First-principles data

vdW-DF gives the (001) face of rutile O2Ti (d_slab = 5.9 Å) an EA of 4.12 eV. Measurements on O2Ti (rutile, P42/mnm) find an electron affinity of 3.9 eV (approximate).